monoclinic HZO (HfZrO4) (Pc), point defect La_{Hf}, polar orthorhombic phase, Hf and Zr in alternate (001) planes, charge +2, spin 3/2, about C1 symmetry, nucleus: O with 2 Zr at 2.09 to 2.12 Å, 1 O at 2.25 Å and 1 La at 2.43 Å, 4.38 Å from the atom with the most spin
functional: HSE06
remark: a lower, rearranged state exists; the defect's images may have set the spin's place
¹⁷O principal hyperfine coupling constant (smallest in magnitude): 3.03 MHz
oxygen-17 hyperfine interaction tensor eigenvalue with the middle absolute value: 3.73 MHz
¹⁷O principal hyperfine coupling constant (largest in magnitude): -66.0 MHz
A_iso^core(¹⁷O): 20.0 MHz

the reaction O2* → 2 O* on Ru(0001) precovered with 2.9 C2H5 per nm², 1.02 nm² cell
functional: harmonic transition-state theory on RPBE//rev-vdW-DF2
remark: the layer rearranges into a higher form than its reference, and a lower one may exist; the search may have missed a lower arrangement of the layer; no saddle, as the path falls straight to the products
log₁₀(k_−1/s⁻¹), reverse step, per site with θ = 1 for each reacting adsorbate, T = 300 °C: -19.6

baddeleyite-type hafnium oxide, (H_{i}–La_{Hf}) defect complex, net magnetization 2 μB (q = +2), 1 μB (q = +1)
functional: HSE06
remark: the same atoms are lower as another defect; the host itself traps this carrier about as well
(+2/+1) charge transition level above the VBM: 0.27 eV
(+2/+1) charge transition level below the CBM: 5.45 eV

a-SiO2 with a free-OH surface coverage of 1.4 groups/nm², etch step (*O)2SiF2 + H2O(g) → (*O)SiF2(OH) + *OH (H2O breaking the Si-O back bond; once the site has reacted with 1 HF), Si site, starting coordination 2 F (1.58, 1.58 Å) + 2 O (1.59, 1.60 Å), rupture of the 1.60 Å bond, lateral cell area 1.45 nm²
functional: HSE06-D3(BJ)//r²SCAN+rVV10 with a CCSD(T) cluster correction
remark: not checked against measurements; one patch of a glass that a learned potential made; one site of one small amorphous model; the surface is metastable, as it has a lower form
E_ads of the reactant (negative if bound): -0.35 eV
product energy relative to the separated reactants: -0.03 eV

reaction of adsorbed RhCl(CO)2 with adsorbed AlH3 to form adsorbed AlH3Cl and Rh(CO)2 on Rh(111)
functional: harmonic transition-state theory on rev-vdW-DF2
remark: this method missed its lab check on barriers
log10 of the forward reaction rate per site in s⁻¹ at unit coverages and 200 °C: 6.4
log10 of the forward reaction rate per site in s⁻¹ at unit coverages and 300 °C: 7.3
log10 of the forward reaction rate per site in s⁻¹ at unit coverages and 400 °C: 8.0
log₁₀(k_−1/s⁻¹), reverse step, per site with θ = 1 for each reacting adsorbate, T = 300 °C: 0.0

interstitial oxygen in amorphous InGaZnO4 quenched at 270 K/ps, site-averaged, Fermi level at the conduction band minimum (n-type limit), ½O2 reference
functional: HSE06
remark: a learned potential made the glass; not checked against measurements, and a related check on crystals missed
E^f (q = 0): 0.91 eV
E^f (q = -2): -1.18 eV

O-terminated TiN(111) with 1 ML O on the sites of the next N layer and H on 1/3 of the O atoms, reaction C5H13O2Si* + H* → C3H8 + C2H6O2Si* at a full inhibitor layer of trimethoxy(propyl)silane (bound by Si(nPr)(OMe)3 + H* → SiC5H13O2* + CH4O; 1.8 per nm²), in-plane cell area 1.62 nm²
functional: r²SCAN+rVV10
remark: this method missed its lab check on layers' densities and losses; the gaseous product is hardly bound there
E_rxn, adsorbed final state: 1.77 eV

bare, unpassivated (0001) surface of the α polymorph of Al2O3, O atom (bonded to H and O; donating an H bond to O) of intact adsorbed H2O2, at a coverage of 0.73/nm²
functional: r²SCAN+rVV10
O–H bond length: 1.00 angstrom
oxygen–oxygen bond length: 1.46 angstrom
H···acceptor distance of the hydrogen bond donated to O: 1.72 angstrom
vertical position with respect to the top non-H surface atom prior to adsorption: 2.4 angstrom

gaseous SeCl(NH2), name: amidochloroselenium
functional: ωB97X-D3(BJ)
selenium–chlorine distance: 2.190 angstrom
selenium–nitrogen distance: 1.786 angstrom
angle Cl-Se-N: 104 deg

cubic indium arsenide (InAs) (F-43m), under uniaxial tension along [100], all other stress components relaxed
functional: r²SCAN
effective elastic modulus of the slowest sound wave at tensile strain ε = 30%: 1.3 GPa

bare m-WO3(001) surface, etch step HCl(g) → Cl (on 1 W) + H (on 1 O) (HCl splitting its H-Cl bond, starting over W and O), 1.08 nm² slab cell
functional: HSE06-D3(BJ)//r²SCAN+rVV10
remark: not checked against measurements
activation energy from the adsorbed state: 0.20 eV
saddle-point energy relative to the separated reactants: -0.38 eV
barrier height for the reverse reaction: -0.03 eV
overall barrier (largest rise from any state to a later one): 0.22 eV

amorphous Si3N4, surface groups: 4.3 NH2/nm² + 4.3 NH/nm², MoO2Cl2 adsorbed on a full inhibitor layer of phenol (bound by phenol → C6H5O* + H*; 1.7 per nm²), less one molecule per cell,, in-plane cell area 1.16 nm²
functional: rev-vdW-DF2//r²SCAN+rVV10
remark: not checked against measurements; one patch of a glass that a learned potential made; the slab has a lower form
adsorption energy for molecular (undissociated) adsorption, negative if favourable: -1.27 eV

benzaldehyde adsorbed on Si(100)-(2×1), with one H on each dimer atom, coverage 0.85 per nm², intact
functional: r²SCAN+rVV10
remark: at best metastable, as a reacted form is lower in r2SCAN+rVV10
surface deformation energy: 0.03 eV
deformation energy of the adsorbate: 0.01 eV
adsorbate-slab interaction energy, excluding deformation energies: -0.46 eV
nonlocal correlation contribution to the adsorption energy (dispersion): -0.31 eV

amorphous In2O3, In atom (bonded to 6 O at 2.07 to 2.37 Å), sample 2, generated by quenching, no defect introduced
functional: LAK on r²SCAN geometries
remark: such values missed their lab check, which had only other elements; a learned potential made the glass
C_Q(¹¹⁵In): 122 MHz

a-TiO2, reaction Ti-O + NH3 → Ti-NH2 + H-O of one molecule with one Ti-O bond, a single typical 2.02 Å bond between the attacked Ti (bound to 6 O) and the leaving O (bound to 3 Ti, angles to the bond 109° and 129°)
functional: r²SCAN on r²SCAN+rVV10 geometries
remark: not checked against measurements; a learned potential made the glass; other bonds change too; the search is unsure in glasses with a metal
E(pre-reaction complex) − E(empty glass) − E(free molecule): 1.81 eV

CH3CH2C(O)CCHCCHCH adsorbate on Mo(110)
functional: RPBE//rev-vdW-DF2
remark: the same calculation in rev-vdW-DF2 missed its lab check
ΔE_f (vs. CH4(g), H2O(g), H2(g)): 7.93 eV

cubic copper (Cu) (Fm-3m), O diffusing interstitially
functional: r²SCAN+rVV10 on rescaled r²SCAN geometries
remark: the same calculation in r2SCAN missed its lab check on diffusivities
migration barrier for 3D diffusion without ZPE correction: 0.63 eV
migration energy E_m for three-dimensional diffusion including r2SCAN ZPE: 0.62 eV

Si0.5Ge0.5(100) (2×1) reconstruction with one F on each atom of the dimers, etch step F2(g) → F (on a further Si) + F (on its neighbour Ge and a further Si), with the surface's Ge-Si parted (the first reaction of F2 near the Ge-Ge back bond of (*Ge)GeF3; once the site has reacted with 2 F2), 1.22 nm² slab cell
functional: r²SCAN+rVV10
remark: one random arrangement of the alloy
zero-point correction to the adsorption energy before reaction: 0.03 eV
ZPVE correction to ΔE_rxn (product relative to separated reactants): 0.06 eV

electron-attachment-induced cleavage of vapor-phase HNC into neutral NH and the atomic carbon anion, parent molecule: hydrogen isocyanide
functional: r²SCAN-D4//ωB97X-D3(BJ)
remark: not checked against measurements
thermochemical reaction threshold ΔE(0 K): 7.36 eV

clean Au(111), ordered monolayer of the thiol C18H38S (R-SH → RS* + ½ H2, R = octadecyl), packing density 4.58 molecules/nm², 1 per supercell
functional: rev-vdW-DF2
remark: this kind of calculation missed its lab check; without the metal adatoms that real thiolates bind; such changes were mostly too negative; without the herringbone reconstruction
ΔΦ: -1.44 eV

pseudomorphic Mg on Zr(0001), 1 monolayer
functional: r²SCAN+rVV10
remark: the slab's magnetism may be an artefact
Φ: 4.17 eV
shortest distance between the first layer and substrate Zr atoms: 3.23 angstrom
absolute value of the Hirshfeld-projected spin moment per atom, top layer: 0.00 μB

gaseous PH(NMe2)⁺, singlet, cation of: (dimethylamido)hydridophosphorus
functional: ωB97X-D3(BJ)
zero-point energy: 2.548 eV

tetragonal ScCo2Si2 (I4/mmm), Fuchs–Sondheimer p = 0, no grain-boundary scattering, averaged over orientations
functional: PBEsol + a Boltzmann size-effect model
remark: not checked against measurements; its bulk resistivity comes from a calculation that missed its lab check
295 K resistivity of a square nanowire, 5 nm × 5 nm cross-section: 49.0 uOhm cm
295 K resistivity of a square nanowire, 10 nm × 10 nm cross-section: 33.6 uOhm cm
295 K resistivity of a square nanowire, 20 nm × 20 nm cross-section: 25.7 uOhm cm
295 K resistivity of a square nanowire, 50 nm × 50 nm cross-section: 21.1 uOhm cm

CH3CCC(CH3)O adsorbed on Al-terminated RuAl(100)
functional: optB88-vdW//rev-vdW-DF2
remark: the same calculation in rev-vdW-DF2 missed its lab check on binding energies
harmonic ΔG_ads at 200 °C, 10 Pa: -1.58 eV
harmonic ΔG_ads at 300 °C, 10 Pa: -1.28 eV
harmonic ΔG_ads at 400 °C, 10 Pa: -0.98 eV

gas-phase dissociative electron attachment e⁻ + SiHMe(OEt)2 → SiMe(OEt)2 + H⁻
functional: PBE0-D3(BJ)//ωB97X-D3(BJ)
remark: not checked against measurements
thermochemical reaction threshold ΔE(0 K): 3.25 eV

aqueous cleavage of the Si-Si bond of SiH3-SiH3 (a cluster model of silicon) by water (helped by HF), 1 M etchant, +3 explicit H2O, direct reaction, no adduct formed
functional: ωB97M-V/SMD//B3LYP-D4
remark: this method missed its lab check
activation free energy at 25 °C (largest rise from the reactants or any earlier minimum): 137.4 kJ/mol
log10 of the pseudo-first-order Eyring rate constant per bond in s⁻¹ at 25 °C and 1 mol/L etchant: -11.3
dilute-limit log k at 25 °C (k = second-order Eyring rate constant per bond in M⁻¹ s⁻¹): -11.3

gas-phase ion-pair formation e⁻ + iPrNH2 → CH3CH(CH2)NH2⁺ (rearranged) + H⁻ + e⁻, parent molecule: isopropylamine
functional: B2GP-PLYP-D3(BJ)//ωB97X-D3(BJ)
remark: not checked against measurements
thermochemical reaction threshold ΔE(0 K): 8.45 eV

splitting of chemisorbed CNH2 into adsorbed CNH and a hydrogen adatom on Al-terminated Al3Ta(110)
functional: harmonic transition-state theory on r²SCAN+rVV10//rev-vdW-DF2
remark: the same calculation in rev-vdW-DF2 missed its lab check on barriers; a lower minimum than the products' lies just after the saddle
log₁₀(k_−1/s⁻¹), reverse step, per site with θ = 1 for each reacting adsorbate, T = 300 °C: 5.7

antipolar orthorhombic (Pbca) ZrO2 with Ba on 3.12% of the cation sites and compensating vacancies on 1.56% of the O sites, clamped to the polar phase's (111) plane at +1% biaxial strain, in its own lowest orientation, one quasi-random Zr31BaO63 cell
functional: LDA
remark: not checked against measurements
shortest axis of the pseudocubic unit cell: 5.025 angstrom
intermediate edge length of the pseudocubic cell: 5.083 angstrom
length of the longest pseudocubic cell edge: 5.253 angstrom

orthorhombic MoCoB (Pnma), r2SCAN-relaxed structure, b < a < c
functional: r²SCAN
ballistic conductance per unit area across the (001) plane: 0.185 ×10¹⁵ S/m²
ballistic conductance per unit area across the (100) plane: 0.191 ×10¹⁵ S/m²
ballistic conductance per unit area across the (010) plane: 0.256 ×10¹⁵ S/m²
ballistic conductance per unit area across the (110) plane: 0.241 ×10¹⁵ S/m²
ballistic conductance per unit area across the (101) plane: 0.192 ×10¹⁵ S/m²
ballistic conductance per unit area across the (011) plane: 0.251 ×10¹⁵ S/m²